First-principles data

rhombohedral NaAg2MnBr6 (sodium silver manganese bromide) (R3, no. 146)
functional: HSE06
calculated gap of one spin: 3.74 eV